## indium-doped wurtzite AlN (25% of cation sites) with dopants only in alternate basal planes, σ = 0, Al36In12N48 supercell
r2SCAN+rVV10 results
effective number of nearest neighbors of Al: 4.0
average bond length of Al: 1.912 angstrom
effective number of nearest neighbors of In: 4.0
average bond length of In: 2.101 angstrom
effective number of nearest neighbors of N: 3.8
average bond length of N: 1.940 angstrom

## Al0.75Sc0.25N:Y (8.33 cat%), layered hexagonal structure with the layers fixed flat, εxx = εyy = 0% referred to the wurtzite phase's (0001) plane, one SQS realization, Al32Sc12Y4N48
r2SCAN+rVV10 results
effective number of nearest neighbors of Al: 3.5
average bond length of Al: 1.860 angstrom
effective number of nearest neighbors of Y: 4.5
average bond length of Y: 2.161 angstrom
effective number of nearest neighbors of Sc: 4.2
average bond length of Sc: 2.046 angstrom